amorphous ZrO2 on amorphous Al2O3, O atom (bonded to 3 Al at 1.73 to 2.00 Å; 4.0 Å from the defect's centre; 2.6 Å into the amorphous Al2O3 from the interface) at interstitial H (charge -1; 0.3 Å into the amorphous ZrO2 from the interface) in a stack by HSE06 ΔSCF (remark: atoms' shifts narrowly missed their lab check; one small model of the interface) => O 1s binding energy shift with respect to the same atom without the defect -0.22 eV
monoclinic ZrO2, Rh on the Zr site, net spin 1 μB at charge -4 and 0 μB at charge -5, in a metastable form at charge -4 by r²SCAN (remark: one charge is never the lowest (negative U); it has rearranged away from the named sites; a lower electronic state was found; such energies were too low in their lab check) => vertical defect-to-conduction-band transition energy, initial charge -5 1.50 eV